First-principles data

compound & space group & functional & result & experiment \\
\hline
rubidium metavanadate (RbVO$_{3}$) & Pbcm, #57 & r2SCAN+rVV10 & bulk elastic modulus 34 GPa & bulk modulus 42.9 GPa (single crystal, linear P-V fit, diamond-anvil single-crystal XRD) \\
K$_{2}$Pd$_{3}$Se$_{4}$ & Fmmm, #69 & r2SCANh & electronic band gap (r2SCANh hybrid meta-GGA) 1.42 eV & - \\
AgVF$_{4}$ & P2$_{1}$/c, #14 & r2SCAN+U & crystallographic density D$_{x}$ 4.77 g cm⁻³ & - \\
FeTiCl$_{4}$ & C2/m, #12 & r2SCAN+U+rVV10 & total magnetic moment per atom 0.00 μB/atom & - \\
Cr$_{2}$WO$_{6}$ & P-31m, #162 & DFT-r2SCAN & crystallographic density D$_{x}$ 7.13 g cm⁻³; energy above the convex hull of competing phases 23 meV/atom; energy of cohesion 5.93 eV/atom & Cr2WO6 (P42/mnm): density 6680 kg/m³ \\
SrAg$_{2}$O$_{4}$ & I4$_{1}$/a, #88 & DFT-r2SCAN & O$_{2}$ release energy 1.08 eV per molecule; weight fraction released as O$_{2}$ in the first step 4.4 % & - \\
Ni$_{2}$NbO$_{3}$F$_{3}$ & Pmn2$_{1}$, #31 & r2SCAN+U & degree of spin polarisation of a current flowing in the best direction 0.0 %; maximum altermagnetic splitting ΔE$_{max}$ 0.00 eV; mean altermagnetic band splitting 0.000 eV; energy by which the lowest altermagnetic ordering is favored over its best non-AM competitor -0.4 meV per magnetic atom & - \\
Ba$_{2}$CrF$_{6}$ & P4/mbm, #127 & DFT-r2SCAN & total magnetic moment per atom 0.00 μB/atom & - \\